First-principles data

formula  symmetry  case  functional  remark  result
Na₅InS₄  P2₁/m  neutral sodium-site vacancy (site 3 of 4), supercell size: 40 atoms, reference: pure elements  MACE-MPA-0 (machine-learned potential)  -  energy of formation 1.74 eV
CaMgZn₂Al  I4̄m2  -  r2SCAN  -  a 4.258 Å; unit-cell parameter c 11.35 Å
ScNi₄As₂  P4₂/mnm  (001) face, d_slab = 9.3 Å  HISS  doubtful: it includes the strain energy of another functional's geometry  surface energy γ 1.75 J m⁻²
Sr2CuO3  Immm  -  AM05  -  near-Fermi-level density of states (DOS, window half-width ≈ 0.4 eV) 0.128 states/eV per atom
tetragonal strontium titanium trioxide  -  cobalt substitutional on titanium, 1 out of 8  PBEsol+SOC  -  net spin magnetisation per cell 0.988 Bohr magnetons; maximum local spin moment 0.695 Bohr magnetons; largest single-atom μ_orb (magnitude) 0.391 Bohr magnetons
ScNi₆P₄  P6̄m2  neutral phosphorus-site vacancy (9-fold site), supercell size: 33 atoms, reference: pure elements  r2SCAN  -  energy of formation 2.33 eV
TiIr₂In  P4/mmm  (110) face, d_slab = 4.2 Å  PBEsol  -  work function Φ 4.59 eV
NiF5  C2/c  -  HSE06+D3(BJ)  -  maximum local spin moment 0.362 Bohr magnetons
Sc2FePt  P4/mmm  -  HSE06  doubtful  mean Fermi velocity ⟨vF⟩ 5.866 10⁵ m/s
Cs2PbCrCl6  I4/m  Ag substituting for Pb, 1 in 4  HSE06  doubtful: it includes the strain energy of another functional's geometry  substitution energy 1.08 eV
magnesium gallium selenide  P4̄2m  -  PBEsol  -  formation enthalpy -0.74 eV/atom
dirubidium chromium tetrachloride  I4/mmm  -  r2SCAN+rVV10  doubtful: it includes the strain energy of another functional's geometry  formation enthalpy -1.98 eV/atom
Sn₃Te₄  R3̄m  arsenic substitutional on tin (site 2 of 2), 1 out of 12  HSEsol  -  near-Fermi-level density of states (DOS, window half-width ≈ 0.4 eV) 0.423 states/eV per atom
La₃P₂S  P3̄m1  (112̄0) face, d_slab = 8.4 Å  r2SCAN  -  surface energy γ 1.25 J m⁻²
PtPd₅  P6̄m2  -  HSE12s  -  computed energy band gap 0.00 eV
Co₂HfSi₂  I4/mmm  gold substitutional on silicon, 1 out of 10  HSE06  -  near-Fermi-level density of states (DOS, window half-width ≈ 0.4 eV) 0.316 states/eV per atom
Ag₂SiTe₃  Imm2  (010) face, d_slab = 12.9 Å  r2SCAN  -  computed energy band gap 0.00 eV
CrIr₅  P4/mmm  (110) face, d_slab = 3.8 Å  PET-OMat-S (machine-learned potential)  -  surface energy γ 2.83 J m⁻²
Hf₂ZrTi₂S₁₀  P3m1  iron substitutional on titanium (site 1 of 2), 1 out of 6  HSE06  doubtful: the run may have ended in a false, metastable or unconverged electronic or spin state  computed maximum gap around the Fermi energy 0.263 eV; computed electronic gap between occupied and empty levels 0.263 eV; net spin magnetisation per cell 2 Bohr magnetons; maximum local spin moment 2.880 Bohr magnetons
Sc₄SiGe₃O₁₄  R3̄m  -  r2SCAN  doubtful: the cell and its end members may not have kept one structure  ΔE_mix vs. Fd3̄m Sc₂Si₂O₇ and Fd3̄m Sc₂Ge₂O₇ 1.609 meV per atom
CsNaPo  P4/nmm  (100) surface, 8.0 Å film  TASK  -  conduction band minimum below the vacuum level 0.50 eV
Mn₂Pd₃  I4/mmm  (001) face, d_slab = 15.5 Å  r2SCAN  not the ground state  magnetic moment per atom 1.89 μB per atom
Hf₂ZrNbN₃  R3m  (112̄0) face, d_slab = 7.9 Å  HSE06  -  work function Φ 3.29 eV
FeIn₃  P4₂/mnm  -  TM  -  median energy of optical excitations 2.101 eV